Computed values

At the r²SCAN+rVV10 with HSE06 band edges level, P-3m1 TiSe2(0001) on P2/c InNbO4(110) (remark: this method failed a lab check: a barrier's change between two metals on one substrate) shows an electron barrier of 2.63 eV and a hole barrier of 2.24 eV.